DFT results

## Mg2V2O7 (magnesium pyrovanadate) [C2/m]
derived from the RPA on the volume (on r2SCAN's orbitals) results
RPA mass density: 3.27 g/cm3
measured: Mg2V2O7 (triclinic, P-1): density = 3.1 g/cm³ (observed density)

## zincblende aluminium nitride
derived from the RPA on the volume (on r2SCAN's orbitals) results
RPA mass density: 3.213 g/cm3
measured: AlN (P63mc): density = 3.3 g/cm³ (ceramic, 99% purity)

## Fe7Ni5 [Cmmm]
derived from the RPA on the volume (on r2SCAN's orbitals) results
RPA mass density: 8.06 g/cm3

## SrSiO3 [P-1]
derived from the RPA on the volume (on r2SCAN's orbitals) results
RPA mass density: 3.86 g/cm3
measured: SrSiO3 (hexagonal SrSiO3): density = 3.65 g/cm³ (single crystal)

## CuTaO3 [R-3c]
derived from the RPA on the volume (on r2SCAN's orbitals) results
RPA mass density: 8.82 g/cm3

## BaTa6O16 [Amm2]
derived from the RPA on the volume (on r2SCAN's orbitals) results
RPA mass density: 8.19 g/cm3

## ilmenite-type zinc metatitanate
derived from the RPA on the volume (on r2SCAN's orbitals) results
RPA mass density: 5.16 g/cm3
measured: density = 5.16 g/cm³

## BaInAlTe4 [P4/nbm]
derived from the RPA on the volume (on r2SCAN's orbitals) results
RPA mass density: 5.09 g/cm3

## KLi2(OH)3 [P2_1/m]
derived from the RPA on the volume (on r2SCAN's orbitals) results
RPA mass density: 2.02 g/cm3

## SiPN3 [Cc]
derived from the RPA on the volume (on r2SCAN's orbitals) results
RPA mass density: 3.001 g/cm3

## MgCN2 [R-3m]
derived from the RPA on the volume (on r2SCAN's orbitals) results
RPA mass density: 2.459 g/cm3

## AlSiO3(OH) [P21/c]
derived from the RPA on the volume (on r2SCAN's orbitals) results
RPA mass density: 3.636 g/cm3
measured: density = 3.84 g/cm³ (phase Egg)